Calculated properties

## Al₂Ba₂Ga₂S₅Se₃ [#1]
r²SCAN results
mean electronic relative permittivity: 4.587
long-wavelength refractive index (mean over directions): 2.142

## Rb3BiF6 [R3]
PBEsol results
mean electronic relative permittivity: 2.237
long-wavelength refractive index (mean over directions): 1.496
birefringence (extraordinary less ordinary index): -0.015

## zinc-blende ZnSe [#216], +3% [001] uniaxial strain, lateral dimensions fixed
SOGGA results
remark: doubtful
mean electronic relative permittivity: 7.531
long-wavelength refractive index (mean over directions): 2.744
expt.: unstrained ZnSe (zincblende, F-43m): electronic permittivity 6.2 (300 K), refractive index 2.66 (wavelength within 546-633 nm)

## BeCdSeTe [Pmm2], +0.5% uniaxial strain along [001]
PBEsol results
remark: doubtful
mean electronic relative permittivity: 7.950
long-wavelength refractive index (mean over directions): 2.820